formula; symmetry; case; method; result
CsKNb2O6; I4mm; no spin; DFT (r2SCAN); "density 4.47 g/cm³; cohesive energy 5.81 eV/atom"
Hf2SnN MAX phase; P6_3/mmc, no. 194; -; DFT (r2SCAN); "density 12.24 g/cm³; energy above competing phases 65 meV/atom; cohesive energy 6.28 eV/atom; states at Fermi level 0.37 per eV per atom"